Computed values

According to r2SCAN+rVV10, the etch step (*O)Si(CH3)3 + HF(g) → (*O)SiF(CH3)2 + CH4(g) (HF replacing CH3) on tetragonal α-cristobalite SiO2(101) slab covered by 2.4 OSi(CH3)3 and 2.4 OH per nm² (1.63 nm^2 surface supercell) has a Bader charge on the reacting Si atom in the transition state of 3.05 e, a Bader charge on the reacting C atom in the transition state of -0.63 e, a Bader charge on the reacting F atom in the transition state of -0.80 e and a Bader charge on the reacting H atom in the transition state of 0.43 e.